{"compound": "HfZrO4", "space_group": "Cmmm", "system": "interstitial P, with the pure elements as reservoirs", "method": "HSE06", "remark": "a lower state may be missing; an unsure finite-size correction; not checked against measurements", "energy of defect formation with the Fermi level at the gap centre [eV]": 0.99}
{"compound": "α-cristobalite SiO2(101) with 4.9 single silanols per nm²", "system": "band of the C-C stretch of CH2 bonded to two C (mixed with the bend of CH bonded to two C and Ir; rock of CH2 bonded to two C; the 3rd highest in wavenumber of 4 such; one mode per cell) at the reacting site after the step O-H* + Ir(EtCp)(cod) → O-Ir(cod)* + EtCpH (cod = 1,5-cyclooctadiene), 1.6 nm² cell", "method": "rev-vdW-DF2", "remark": "such values missed their lab check in r2SCAN+rVV10; the product may have lower forms", "ω_harm [1/cm]": 867}
{"compound": "Al2AsSb", "space_group": "P-4m2", "system": "Rh substitutional on Al (RhAl), an ordered alloy", "method": "G₀W₀@r²SCAN + r²SCAN+rVV10 relaxation energies", "remark": "spin-orbit coupling matters here, and is left out; less sure for a partly filled d or f shell; not converged with the cell's size; not checked against measurements", "(0/+) CTL above the VBM [eV]": 0.37, "(-/0) CTL above the VBM [eV]": 1.26}
{"compound": "monoclinic ZrO2", "space_group": "P21/c", "system": "Sr on Zr's site, net spin 0 μB at charge 0 and 1 μB at charge -1, in a metastable form at charge 0", "method": "HISS", "remark": "one charge is never the lowest (negative U); the carrier changes its orbital on the way; the host also self-traps holes; such barriers missed their lab check, and real ones can be far lower", "classical hole-capture energy barrier from the crossing of the configuration-coordinate curves, initial charge -1 [eV]": 0.20}
{"compound": "amorphous ternary oxide containing gallium and zinc in a mole ratio of 1 to 2", "system": "Zn atom (bonded to 4 O at 1.91 to 2.11 Å) (the higher in coupling of 2 such), defect-free, quenched sample 5", "method": "LAK on r²SCAN geometries", "remark": "such values missed their lab check; a learned potential made the glass", "electric quadrupole interaction constant C_Q(⁶⁷Zn) [MHz]": 19.7}
{"compound": "amorphous indium gallium zinc oxide with an atomic ratio of In:Ga:Zn = 1:4:1", "system": "O atom (of a hydroxyl; neighbours Ga at 1.87 Å (which has 4 O), In at 2.37 Å (6 O); H at 0.970 Å; 0.97 Å from the defect) at interstitial H (charge -1; as a hydroxyl; nearest metals Ga at 2.4 Å, In at 2.7 Å, Ga at 3.0 Å, Ga at 3.3 Å and Ga at 3.4 Å)", "method": "HSE06 ΔSCF on r²SCAN geometries", "remark": "a learned potential made the glass; metals trap two of the electrons, and in HSE06 such forms are almost never as stable as charge +1; includes a lasting rearrangement of the glass; without the cell's charged background, about 0.2 eV higher per unit of positive charge", "O 1s core-level binding energy shift relative to the O average in the defect-free film [eV]": 1.30}
{"compound": "O-covered Ag(100) at a coverage of 24.1 O atoms/nm², starting from the clean surface", "system": "1.33 nm² cell", "method": "r²SCAN+rVV10", "remark": "a rebuilt layer, which a real surface needn't reach; from a provisional projection; the slab may be too thin", "avg. ICOHP(Ag–Ag) of intact backbonds before modification (lifted surface Ag bound to 2 added O) [eV]": -0.64, "post-modification mean ICOHP of intact back-bonds to Ag, for lifted surface Ag bonded to 2 added O [eV]": -0.31}
{"compound": "Me-amd adsorbed on Co(0001)", "system": "Me-amd: N,N'-dimethylacetamidinate", "method": "RPBE//rev-vdW-DF2", "remark": "the same calculation in rev-vdW-DF2 missed its lab check", "E_form (ref. CH4(g), NH3(g), H2(g)) [eV]": 5.42}
{"compound": "AlN(0001), with three F for every four top Al atoms", "system": "etch step *AlF + HF(g) → *AlF-F + H (on 1 N) (HF splitting its H-F bond), at a site with one Al that starts bonded to F at 1.67, N at 1.91, N at 1.93 and N at 1.93 Å, 1.00 nm² cell", "method": "r²SCAN+rVV10", "remark": "not checked against measurements; a higher saddle may lie on the way; the polar slab has an unscreened field; the saddle covers only a later part of the step", "energy barrier from the adsorbed reactants to the transition state [eV]": 1.21, "energy of the transition state with respect to the infinitely separated reactants [eV]": -0.35}
{"compound": "rutile cell of 16 TiO2 formula units with 1 Ti replaced with Nd and 1 H inserted interstitially", "system": "lowest arrangement found, stress-free, space group P1, the ideal rutile cell's axes a ≤ b", "method": "r²SCAN+rVV10", "remark": "not checked against measurements; the rutile cell is partly reconstructed; the rutile cell can't hold a distortion that may lower it; undoped rutile TiO2 comes out much too soft; includes local shifts around the defects", "average polar shift of Ti in the a direction [Å]": 0.006, "avg. Ti polar shift ∥ b [Å]": 0.030, "average polar shift of Ti in the c direction [Å]": 0.033}
{"compound": "amorphous ternary oxide containing gallium and zinc in a mole ratio of 2 to 1", "system": "O atom (bonded to 2 Ga and 1 Zn; 3.06 Å from the defect) at an O vacancy (charge 0; the missing O was bonded to 2 Ga and 1 Zn; nearest metals Ga at 1.5 Å, Ga at 1.6 Å, Zn at 3.3 Å, Ga at 3.3 Å and Ga at 3.5 Å)", "method": "LAK on r²SCAN geometries", "remark": "such values missed their lab check; a learned potential made the glass", "¹⁷O quadrupole coupling constant (C_Q) [MHz]": 3.37}
{"compound": "gas-phase silylation Mo(CH2CHCH2)Cp(CO)2 + SiH2Cl2 → Mo(SiHCl2)Cp(CO)2 + CH3CHCH2", "method": "transition-state theory with Eckart tunneling on r²SCAN-D4//ωB97X-D3(BJ)", "remark": "not checked against measurements; part of the path wasn't followed, so the barrier may be higher", "log10 of the high-pressure-limit rate constant (cm³ molecule⁻¹ s⁻¹) at 100 °C": -27.3, "log10 of the high-pressure-limit rate constant (cm³ molecule⁻¹ s⁻¹) at 200 °C": -24.6, "log10 of the high-pressure-limit rate constant (cm³ molecule⁻¹ s⁻¹) at 300 °C": -22.9, "log10 of the high-pressure-limit rate constant (cm³ molecule⁻¹ s⁻¹) at 400 °C": -21.6}
{"compound": "zinc-blende GaP", "space_group": "F-43m", "system": "Sn substitutional on P (SnP), charge +1, spin 1, about C3v symmetry, nucleus: P with 4 Ga at 2.35 to 2.36 Å, 7.72 Å from the atom with the most spin, mean of 6 alike", "method": "r²SCAN on HSE06 geometries", "remark": "the ground state is unsure; the isotropic part lacks core polarization", "³¹P Fermi contact hyperfine constant [MHz]": 9.64, "dipolar ³¹P hyperfine coupling T (A∥ = A_iso + 2T) [MHz]": 4.86}
{"compound": "ZrO2:(Al,H) in the polar Pca2₁ phase, 3.12% cation-site Al and 1.56% anion-site H", "system": "stress-free, one quasi-random Zr31AlO63H cell, single domain, axis 1 the long one and 3 along the polarization as counted from fluorite", "method": "HSE06", "remark": "not checked against measurements", "d33 [pm/V]": -2.1, "d31 [pm/V]": -4.7, "d32 [pm/V]": -2.4, "d15 [pm/V]": -4.8, "d24 [pm/V]": 7.5, "effective piezoelectric coefficient d33,f of a clamped film along c [pm/V]": -4.07}
{"compound": "perovskite BaTiO3/BaZrO3 (111) superlattice", "system": "3 and 1 cation planes in turn, stress-free, space group Cm", "method": "r²SCAN+rVV10", "remark": "not checked against measurements; functionals give different space groups", "average Ba bond length [Å]": 2.857, "d_min of Ba bonds [Å]": 2.763, "effective coordination number of Ba": 11.9, "greatest distance of any Ba atom from its ideal site [Å]": 0.09, "average Ti bond length [Å]": 1.970, "d_min of Ti bonds [Å]": 1.872}
{"compound": "diamond cubic Si", "space_group": "Fd-3m", "system": "In on Si's site next to interstitial Cr, charge 0, spin 5/2, about C3v symmetry, nucleus: Si with 4 Si at 2.32 to 2.42 Å and 1 Cr at 2.50 Å, 2.5 Å from the atom with the most spin, mean of 3 alike", "method": "DD-PBE0 on HSE06 geometries", "remark": "the isotropic part lacks core polarization", "²⁹Si Fermi contact term [MHz]": 7.51, "axial spin-dipolar term b of the ²⁹Si A-tensor (A∥ = a_iso + 2b) [MHz]": 0.84}